Relaxed structures from a DFT study of the Ga vacancy at the perfect basal screw dislocation in GaN (P63mc)

They can include metastable forms and reference structures, such as a clean host or a free molecule. Learned potentials proposed many of the starting structures, and made any amorphous part.

The defect in the dipole's cell (Ga287N288, charge +2, net moment 1 μB), relaxed in r2SCAN:
575
Lattice="16.6421 -15.5336 1.5917 16.5744 15.5336 -1.592 0 0 12.7345" pbc="T T T"
N 23.265 7.452 -0.746
Ga 10.372 8.059 -0.585
Ga 21.43 8.108 -0.566
N 12.213 7.439 -0.455
N 21.433 10.053 -0.515
Ga 12.221 5.488 -0.418
Ga 17.735 5.51 -0.383
N 17.738 7.455 -0.44
Ga 15.896 8.089 -0.405
N 15.899 10.038 -0.379
Ga 12.221 10.651 -0.429
Ga 17.736 10.684 -0.394
N 15.907 4.858 -0.346
N 17.73 12.633 -0.304
Ga 15.893 13.266 -0.253
N 12.208 2.257 -0.212
Ga 15.892 2.911 -0.208
Ga 17.765 0.321 0
Ga 26.091 0.307 0.03
N 15.947 -0.324 0.07
Ga 12.243 0.313 0.147
N 3.855 2.277 0.226
Ga 29.735 2.913 0.235
Ga 15.928 -2.276 0.266
N 12.245 -2.919 0.363
Ga 21.486 -2.275 0.424
N 10.434 -0.323 0.355
N 26.007 2.238 0.402
Ga 10.412 -2.265 0.51
N 10.398 -5.495 0.63
Ga 7.607 2.899 0.574
N 7.611 4.849 0.635
Ga 26.044 5.499 0.6
Ga 23.306 -4.882 0.76
N 23.29 -2.911 0.827
Ga 24.205 2.908 0.826
Ga 24.2 8.101 0.83
Ga 6.697 -4.835 0.91
N 24.205 4.848 0.861
N 27.022 -5.52 1.016
N 6.686 -2.885 0.952
Ga 9.443 5.474 0.983
N 9.433 7.429 0.99
N 20.499 7.465 1.034
Ga 20.492 5.525 1.089
Ga 13.138 8.074 1.146
Ga 18.657 8.102 1.146
Ga 20.499 10.69 1.096
Ga 4.85 -2.264 1.175
Ga 27.05 -2.291 1.233
N 9.395 2.245 1.236
N 20.475 2.276 1.206
N 13.149 4.851 1.192
N 18.662 4.871 1.21
Ga 14.98 5.498 1.237
N 14.979 7.446 1.187
N 13.142 10.023 1.163
N 18.66 10.048 1.186
Ga 14.978 10.671 1.22
N 28.869 -2.935 1.29
Ga 6.64 0.353 1.328
Ga 18.635 2.927 1.322
N 14.978 12.62 1.326
Ga 18.651 13.272 1.297
N 4.833 -0.315 1.407
N 14.975 2.263 1.4
Ga 13.135 2.904 1.369
N 27.114 -0.354 1.488
N 32.533 -0.318 1.515
Ga 1.147 0.33 1.514
Ga 20.493 0.347 1.508
Ga 28.902 0.319 1.544
N 18.698 -0.323 1.609
Ga 15.002 0.316 1.648
N 13.183 -0.326 1.75
N 14.99 -13.263 1.758
Ga 18.674 -12.612 1.775
N 28.812 2.265 1.825
N 18.689 -10.661 1.928
Ga 15.003 -10.032 1.933
N 15.009 -2.913 1.874
Ga 13.169 -2.274 1.927
Ga 18.693 -2.277 1.874
Ga 9.447 0.317 1.941
Ga 4.79 2.925 1.858
N 13.163 -10.676 1.992
Ga 20.527 -10.026 2.019
N 14.997 -8.083 1.993
Ga 18.687 -7.445 2.017
N 18.695 -5.489 1.994
Ga 15.001 -4.864 1.977
N 20.534 -2.896 2.007
N 6.588 2.244 2.041
Ga 26.984 2.901 1.99
N 20.527 -8.074 2.117
Ga 13.158 -7.449 2.052
N 13.165 -5.501 2.057
Ga 20.532 -4.861 2.087
N 9.462 -2.9 2.144
N 9.458 -8.088 2.21
Ga 9.469 -4.847 2.233
N 26.977 4.846 2.158
Ga 6.659 5.48 2.218
Ga 24.238 -7.466 2.353
N 24.25 -5.504 2.359
N 24.527 -0.426 2.364
N 23.265 7.457 2.436
N 7.63 -5.484 2.477
Ga 24.307 -2.3 2.455
Ga 7.639 -2.249 2.533
N 23.181 2.343 2.476
Ga 23.267 5.512 2.468
Ga 26.101 -4.901 2.611
N 10.389 4.843 2.611
Ga 10.374 8.052 2.6
Ga 21.427 8.108 2.614
N 21.415 4.909 2.685
N 12.216 7.433 2.73
N 17.737 7.461 2.744
N 21.432 10.053 2.667
N 26.114 -2.966 2.762
N 3.914 -2.895 2.767
N 7.693 -0.309 2.757
Ga 23.062 0.487 2.796
Ga 10.378 2.898 2.827
Ga 21.36 2.987 2.763
N 15.903 4.861 2.839
Ga 12.222 5.485 2.766
Ga 17.731 5.516 2.799
Ga 15.894 8.091 2.78
N 15.896 10.04 2.809
Ga 12.218 10.652 2.754
Ga 17.733 10.686 2.79
Ga 29.789 -2.281 2.912
N 17.726 2.271 2.941
N 17.727 12.635 2.883
Ga 15.889 13.266 2.938
N 12.211 2.257 2.973
Ga 15.885 2.914 2.977
N 2.069 -0.313 3.083
N 29.807 -0.331 3.115
Ga 3.895 0.343 3.05
Ga 26.118 0.287 3.116
Ga 31.625 0.323 3.135
N 21.411 -0.312 3.184
Ga 17.742 0.327 3.181
N 17.751 -13.257 3.345
N 15.931 -0.323 3.256
Ga 12.247 0.313 3.332
Ga 15.921 -12.618 3.361
Ga 15.925 -2.274 3.449
N 3.854 2.278 3.411
Ga 29.749 2.916 3.42
N 15.926 -10.668 3.512
Ga 17.764 -10.027 3.524
N 12.248 -2.917 3.548
N 17.767 -2.907 3.474
N 10.437 -0.322 3.539
N 21.458 -10.658 3.611
Ga 12.243 -10.034 3.605
N 17.762 -8.076 3.601
Ga 15.921 -7.446 3.583
N 15.927 -5.495 3.573
Ga 17.762 -4.862 3.571
Ga 21.487 -2.282 3.596
N 26.012 2.24 3.574
N 12.23 -8.085 3.652
Ga 21.462 -7.45 3.723
N 21.471 -5.489 3.697
Ga 12.24 -4.863 3.653
Ga 10.413 -2.264 3.694
Ga 10.394 -7.439 3.787
N 10.4 -5.492 3.812
Ga 7.608 2.9 3.757
N 7.61 4.85 3.818
Ga 26.05 5.51 3.779
N 23.297 -8.098 3.915
Ga 23.31 -4.862 3.931
N 23.302 -2.895 3.996
Ga 24.223 2.931 3.989
N 24.208 4.866 4.041
Ga 24.2 8.109 4.009
Ga 6.696 -4.834 4.093
N 6.685 -2.884 4.135
N 27.027 -5.536 4.205
Ga 9.444 5.474 4.168
N 9.432 7.428 4.177
N 20.494 7.484 4.222
Ga 20.479 5.551 4.279
Ga 13.135 8.077 4.331
Ga 18.652 8.11 4.331
Ga 20.498 10.692 4.28
Ga 4.849 -2.263 4.359
Ga 27.04 -2.296 4.4
N 9.395 2.245 4.42
N 20.457 2.296 4.402
N 13.149 4.851 4.379
N 18.655 4.881 4.396
Ga 14.979 5.5 4.422
N 14.977 7.449 4.372
N 13.135 10.027 4.352
N 18.658 10.054 4.37
Ga 14.971 10.675 4.406
N 28.867 -2.933 4.476
Ga 6.64 0.354 4.511
Ga 18.62 2.94 4.512
N 14.962 12.625 4.516
Ga 18.651 13.273 4.482
N 4.833 -0.314 4.591
N 14.976 2.264 4.59
Ga 13.136 2.904 4.556
N 27.082 -0.348 4.659
N 32.526 -0.319 4.717
Ga 1.142 0.33 4.706
Ga 28.879 0.316 4.72
Ga 20.432 0.365 4.705
N 18.659 -0.322 4.803
Ga 15.007 0.318 4.84
N 15.002 -13.262 4.943
N 13.188 -0.324 4.939
Ga 18.673 -12.613 4.96
N 28.814 2.266 5.002
Ga 4.79 2.926 5.042
N 18.687 -10.661 5.112
Ga 15.008 -10.031 5.117
N 15.012 -2.91 5.062
Ga 13.171 -2.273 5.113
Ga 18.685 -2.277 5.054
Ga 9.447 0.317 5.125
Ga 26.991 2.912 5.145
N 13.168 -10.672 5.176
Ga 20.526 -10.027 5.2
N 15 -8.081 5.176
Ga 13.161 -7.447 5.235
Ga 18.685 -7.445 5.199
N 13.167 -5.498 5.241
N 18.69 -5.489 5.177
Ga 15.003 -4.862 5.162
N 20.526 -2.9 5.183
N 6.587 2.245 5.224
N 20.525 -8.075 5.296
Ga 20.528 -4.865 5.261
N 9.463 -2.897 5.327
N 26.982 4.857 5.336
N 9.46 -8.078 5.392
Ga 9.47 -4.844 5.416
Ga 6.658 5.48 5.401
Ga 24.238 -7.471 5.529
N 24.247 -5.511 5.534
Ga 24.292 -2.319 5.633
N 23.185 2.344 5.637
Ga 23.267 5.534 5.641
N 23.264 7.472 5.617
N 7.631 -5.478 5.66
Ga 7.639 -2.248 5.716
Ga 26.098 -4.907 5.786
N 10.388 4.843 5.796
Ga 10.369 8.059 5.786
Ga 21.426 8.117 5.801
N 26.104 -2.973 5.937
N 24.496 -0.475 5.877
N 7.693 -0.308 5.94
Ga 21.372 3.006 5.935
N 21.418 4.922 5.865
N 12.211 7.438 5.914
N 17.736 7.464 5.931
N 21.432 10.06 5.852
Ga 12.206 10.66 5.939
N 3.914 -2.893 5.95
Ga 10.378 2.898 6.011
N 15.904 4.862 6.025
Ga 12.221 5.488 5.95
Ga 17.73 5.52 5.988
Ga 15.893 8.094 5.965
N 15.894 10.043 5.992
Ga 17.731 10.689 5.975
Ga 29.768 -2.277 6.1
Ga 23.048 0.507 6.052
N 17.729 2.273 6.136
N 17.723 12.637 6.067
Ga 15.885 13.267 6.121
Ga 3.894 0.343 6.235
N 12.21 2.258 6.158
Ga 15.885 2.915 6.167
N 2.069 -0.313 6.269
N 21.395 -0.322 6.344
N 29.754 -0.326 6.322
Ga 26.127 0.314 6.278
Ga 31.593 0.321 6.329
Ga 17.756 0.33 6.388
N 17.75 -13.257 6.532
N 15.945 -0.321 6.456
Ga 12.246 0.314 6.518
Ga 15.92 -12.619 6.551
Ga 15.928 -2.274 6.638
N 3.854 2.279 6.595
Ga 29.735 2.91 6.606
N 15.926 -10.669 6.699
Ga 17.764 -10.029 6.709
N 12.248 -2.916 6.732
N 17.775 -2.899 6.667
N 10.437 -0.321 6.724
N 26.027 2.26 6.738
N 21.456 -10.655 6.795
Ga 12.247 -10.03 6.788
N 12.233 -8.082 6.835
N 17.762 -8.076 6.784
Ga 15.922 -7.446 6.768
N 15.929 -5.493 6.758
Ga 12.241 -4.861 6.837
Ga 17.764 -4.859 6.757
Ga 21.467 -2.288 6.768
Ga 21.455 -7.461 6.903
N 21.456 -5.502 6.877
Ga 10.413 -2.264 6.878
Ga 7.607 2.901 6.941
Ga 10.397 -7.434 6.969
N 10.4 -5.488 6.995
N 7.61 4.852 7.002
Ga 26.063 5.52 6.957
N 23.296 -8.095 7.098
Ga 23.295 -4.904 7.102
Ga 24.257 2.969 7.119
N 23.264 -2.946 7.159
N 24.216 4.898 7.208
Ga 24.201 8.106 7.197
Ga 6.697 -4.833 7.277
N 6.686 -2.883 7.318
N 27.013 -5.522 7.397
Ga 9.443 5.475 7.351
N 9.43 7.43 7.36
N 20.497 7.481 7.408
Ga 4.85 -2.263 7.542
Ga 20.487 5.548 7.467
Ga 13.134 8.081 7.513
Ga 18.654 8.109 7.516
N 13.132 10.033 7.532
Ga 20.499 10.692 7.465
Ga 26.997 -2.284 7.572
N 9.394 2.246 7.603
N 20.48 2.295 7.581
N 13.148 4.854 7.563
N 18.664 4.878 7.579
Ga 14.979 5.502 7.608
N 14.975 7.451 7.556
N 18.659 10.053 7.553
Ga 14.97 10.675 7.589
N 28.829 -2.917 7.666
Ga 6.641 0.354 7.694
Ga 13.135 2.907 7.74
Ga 18.629 2.938 7.701
N 14.955 12.627 7.697
Ga 18.652 13.273 7.664
N 4.835 -0.314 7.773
N 14.975 2.266 7.776
N 26.957 -0.331 7.911
N 32.517 -0.318 7.898
Ga 1.136 0.33 7.888
Ga 28.813 0.315 7.934
Ga 20.516 0.386 7.866
N 18.745 -0.316 8.022
Ga 15.005 0.32 8.029
N 14.99 -13.263 8.129
Ga 18.672 -12.613 8.145
N 13.187 -0.325 8.124
N 15.011 -2.911 8.246
N 28.79 2.263 8.192
Ga 4.79 2.926 8.226
N 18.687 -10.661 8.297
Ga 15.004 -10.033 8.302
Ga 15.002 -4.863 8.347
Ga 13.17 -2.273 8.297
Ga 18.694 -2.279 8.251
Ga 9.446 0.317 8.309
Ga 26.97 2.911 8.336
N 13.163 -10.676 8.363
Ga 20.525 -10.028 8.386
N 14.999 -8.083 8.36
Ga 13.16 -7.447 8.421
Ga 18.683 -7.448 8.384
N 13.166 -5.499 8.425
N 18.69 -5.491 8.363
Ga 20.526 -4.878 8.446
N 20.536 -2.901 8.378
N 6.588 2.246 8.408
N 20.524 -8.075 8.484
N 9.462 -2.899 8.511
N 26.971 4.851 8.526
N 9.464 -8.072 8.575
Ga 9.47 -4.846 8.601
Ga 6.659 5.481 8.586
Ga 24.236 -7.474 8.714
N 24.238 -5.508 8.721
N 7.631 -5.48 8.845
Ga 24.184 -2.388 8.764
N 23.243 2.561 8.769
Ga 23.276 5.513 8.838
N 23.267 7.457 8.804
Ga 7.639 -2.248 8.9
Ga 26.077 -4.885 8.968
N 10.388 4.844 8.978
N 21.423 4.9 9.049
Ga 10.366 8.068 8.965
Ga 21.431 8.109 8.987
N 21.433 10.054 9.036
N 3.915 -2.893 9.134
N 26.024 -2.907 9.115
N 7.692 -0.308 9.124
Ga 21.379 2.966 9.132
Ga 12.219 5.491 9.133
N 12.207 7.444 9.096
N 17.739 7.458 9.114
Ga 15.896 8.092 9.148
Ga 12.207 10.661 9.122
N 24.03 -0.423 9.245
Ga 10.377 2.899 9.194
N 15.909 4.862 9.208
Ga 17.737 5.514 9.175
N 15.898 10.04 9.172
Ga 17.734 10.686 9.158
N 17.726 12.634 9.248
Ga 29.761 -2.276 9.28
N 12.208 2.258 9.341
N 17.736 2.271 9.317
Ga 15.89 13.267 9.298
N 2.071 -0.312 9.447
Ga 3.896 0.343 9.416
Ga 15.892 2.915 9.351
N 29.742 -0.327 9.498
Ga 26.016 0.334 9.522
Ga 31.586 0.321 9.508
N 21.725 -0.393 9.604
N 15.954 -0.321 9.632
Ga 17.77 0.33 9.574
N 17.746 -13.257 9.716
Ga 15.915 -12.621 9.734
Ga 12.243 0.314 9.7
N 17.772 -2.907 9.848
Ga 15.928 -2.274 9.821
N 23.034 0.077 9.838
N 3.854 2.278 9.778
Ga 29.728 2.908 9.79
N 15.924 -10.671 9.883
Ga 17.762 -10.03 9.893
N 15.928 -5.496 9.942
Ga 17.763 -4.864 9.943
N 12.246 -2.917 9.915
N 10.435 -0.322 9.907
N 25.986 2.242 9.935
N 21.457 -10.655 9.98
Ga 12.241 -10.035 9.975
N 12.23 -8.087 10.019
N 17.761 -8.078 9.969
Ga 15.92 -7.448 9.952
Ga 12.24 -4.863 10.021
Ga 21.492 -2.398 9.98
Ga 21.456 -7.459 10.09
N 21.465 -5.491 10.069
Ga 10.412 -2.265 10.062
Ga 7.607 2.901 10.124
Ga 26.045 5.5 10.149
Ga 10.395 -7.438 10.158
N 10.399 -5.492 10.181
N 7.61 4.853 10.186
N 23.296 -8.092 10.285
Ga 23.313 -4.923 10.315
N 23.305 -2.944 10.387
Ga 24.202 2.898 10.394
N 24.205 4.854 10.415
Ga 24.199 8.101 10.381
Ga 6.697 -4.835 10.462
N 6.686 -2.884 10.502
Ga 9.444 5.475 10.534
N 9.434 7.431 10.541
N 27.005 -5.503 10.569
N 20.501 7.466 10.592
Ga 20.5 10.691 10.648
Ga 4.85 -2.263 10.725
N 13.148 4.854 10.743
Ga 20.498 5.527 10.659
N 14.976 7.448 10.738
Ga 13.135 8.078 10.695
Ga 18.658 8.103 10.699
N 13.137 10.029 10.708
N 18.662 10.048 10.736
N 28.823 -2.916 10.844
Ga 26.994 -2.285 10.761
N 9.393 2.246 10.787
N 20.504 2.244 10.752
N 18.673 4.863 10.764
Ga 14.98 5.5 10.789
Ga 14.975 10.673 10.77
Ga 18.654 13.273 10.846
Ga 6.64 0.354 10.877
Ga 13.135 2.906 10.921
Ga 18.656 2.919 10.881
N 14.968 12.622 10.874
N 4.835 -0.314 10.956
N 14.974 2.264 10.954
N 26.939 -0.339 11.075
N 32.528 -0.318 11.067
Ga 1.143 0.331 11.065
Ga 20.557 0.325 11.118
Ga 28.816 0.312 11.11
N 18.748 -0.327 11.165
Ga 15.004 0.317 11.204
N 14.983 -13.264 11.312
Ga 18.672 -12.612 11.327
N 13.185 -0.326 11.303
N 15.009 -2.913 11.427
Ga 18.694 -2.283 11.428
N 28.785 2.257 11.374
Ga 4.79 2.926 11.409
N 13.16 -10.68 11.547
N 18.688 -10.661 11.48
Ga 15.001 -10.035 11.485
N 14.997 -8.084 11.544
N 18.692 -5.493 11.547
Ga 15.001 -4.864 11.53
Ga 13.169 -2.274 11.48
Ga 9.445 0.317 11.492
Ga 26.964 2.898 11.53
Ga 20.526 -10.027 11.57
Ga 13.158 -7.45 11.605
Ga 18.684 -7.449 11.568
N 13.165 -5.501 11.609
Ga 20.527 -4.88 11.649
N 20.533 -2.91 11.572
N 6.588 2.245 11.591
N 20.526 -8.073 11.669
N 9.461 -2.9 11.695
N 26.969 4.839 11.71
N 9.459 -8.087 11.761
Ga 9.468 -4.847 11.785
Ga 6.659 5.479 11.772
Ga 24.238 -7.477 11.907
N 24.246 -5.513 11.92
N 7.63 -5.485 12.029
Ga 24.252 -2.34 12.023
N 23.255 2.23 12.028
Ga 23.271 5.508 12.025
Ga 7.638 -2.249 12.084
Ga 26.086 -4.894 12.164
Ga 23.367 0.278 12.202
N 10.388 4.844 12.161
N 21.436 4.858 12.232
N 3.916 -2.895 12.317
N 26.067 -2.922 12.319
N 7.691 -0.309 12.308
Ga 21.428 2.914 12.314
Ga 10.377 2.899 12.377
Ga 29.778 -2.278 12.458
N 17.735 2.263 12.488
N 2.072 -0.313 12.629
N 29.782 -0.329 12.65
Ga 3.897 0.343 12.599
N 21.558 -0.314 12.726
Ga 31.611 0.323 12.676
N 17.748 -13.257 12.897
Ga 15.917 -12.619 12.914
N 17.771 -2.908 13.027
N 15.925 -10.67 13.064
Ga 17.763 -10.029 13.077
Ga 15.92 -7.448 13.135
N 15.928 -5.496 13.125
Ga 17.762 -4.863 13.126
N 21.457 -10.656 13.163
Ga 12.237 -10.037 13.157
N 12.227 -8.089 13.203
N 17.762 -8.077 13.153
Ga 12.238 -4.864 13.204
Ga 21.46 -7.457 13.277
Ga 10.392 -7.442 13.34
N 21.47 -5.496 13.255
N 23.297 -8.098 13.471
